{"compound": "CH3NHCHCH2 adsorbed on Co(0001)", "method": "rev-vdW-DF2", "shortest adsorbate-to-substrate C–Co bond distance [Å]": 1.99, "shortest adsorbate-to-substrate N–Co bond distance [Å]": 2.08, "C–H bond length in the adsorbate [Å]": 1.14, "C–C bond length in the adsorbate [Å]": 1.45, "maximum C-N bond length within the adsorbate [Å]": 1.48}
{"compound": "CNH2 adsorbed on Co/Si-terminated CoSi(100)", "method": "rev-vdW-DF2", "shortest adsorbate-to-substrate C–Co bond distance [Å]": 1.82, "shortest adsorbate-to-substrate C–Si bond distance [Å]": 1.87, "C–N bond length in the adsorbate [Å]": 1.32, "N–H bond length in the adsorbate [Å]": 1.02}
{"compound": "CCN adsorbate on the Al/Co-terminated CoAl(110) facet", "method": "rev-vdW-DF2", "shortest adsorbate-to-substrate C–Co bond distance [Å]": 1.84, "shortest adsorbate-to-substrate C–Al bond distance [Å]": 2.38, "C–C bond length in the adsorbate [Å]": 1.39, "C–N bond length in the adsorbate [Å]": 1.18}
{"compound": "CH3CH2CH2C on Si-terminated CoSi2(111)", "method": "rev-vdW-DF2", "shortest adsorbate-to-substrate C–Co bond distance [Å]": 1.79, "shortest adsorbate-to-substrate C–Si bond distance [Å]": 1.85, "longest C-C bond length in the adsorbate [Å]": 1.54}